1. Cs2Pb2Te3 (C2/c, monoclinic): HSE06 computed least direct gap 1.29 eV, computed band gap with spin-orbit coupling 0.79 eV
2. Ba2O5Te (P-1, triclinic), without spin polarization: r2SCANh computed least direct gap 4.32 eV, density 6.37 g/cm³